Cu2AgAl (space group Fm-3m)
functional: RPBE
calculated bandgap energy: 0.00 eV

LuAlTa2O8 (space group P2)
functional: DFT (PBE)
volumetric mass density: 8.309 g/cm^3
nearest-neighbor distance averaged over all atoms: 1.949 Å
unit cell dimension a: 4.766 Å
b-axis length: 5.693 Å
lattice parameter c: 5.096 Å
β angle of the conventional unit cell: 90.88 °

trirutile zinc tantalate
functional: DFT (PBE)
unit cell dimension a: 4.800 Å
lattice parameter c: 9.258 Å
volumetric mass density: 8.145 g/cm^3
nearest-neighbor distance averaged over all atoms: 2.009 Å
shortest O–X distance (X in the first shell): 1.990 Å
longest O–neighbour distance in the first coordination sphere: 2.160 Å

Li2ZnSnS4 (space group Pmn2_1)
functional: MACE-MPA-0 (machine-learned potential)
formation energy per atom: -0.90 eV atom⁻¹